Computed values

With LAK + Boltzmann transport with a constant relaxation time, we obtain for Pt3Bi2Se2 (I213) (r2SCAN structure) (remark: the same calculation in r2SCAN missed its lab check on Hall coefficients for a constant mean free path) an ordinary low-field Hall coefficient RH at 295 K (negative for electrons) of 8.11 ×10⁻¹⁰ m³/C.

With PBEsol + Boltzmann transport with a constant mean free path, we obtain for RbIn4 (I4/mmm) (r2SCAN structure) (remark: the same calculation in r2SCAN missed its lab check; a component's sign depends on the scattering that is assumed; so anisotropic that a polycrystal's value can lie far from the mean) a weak-field ordinary Hall coefficient at 295 K with the magnetic field along the a axis of 4.18 ×10⁻¹⁰ m³/C, a low-field ordinary Hall coefficient RH at 295 K for B ∥ c of 1.66 ×10⁻¹⁰ m³/C and an orientationally averaged weak-field ordinary Hall coefficient at 295 K of 3.34 ×10⁻¹⁰ m³/C.